Calculated properties

* zinc(II) oxide, (Ag_{Zn} + Si_{Zn}) complex, charge +2, spin 1/2, about C1 symmetry, nucleus: Ag with 3 O at 2.06 to 2.13 Å, part of the defect and with the most spin: PBEsol on HSE06 geometries (remark: transition-metal guests' couplings missed their lab check; the orbital term is left out, and may be large) isotropic ¹⁰⁷Ag hyperfine coupling a 23.1 MHz, axial ¹⁰⁷Ag hyperfine coupling b (A∥ = a + 2b) 20.1 MHz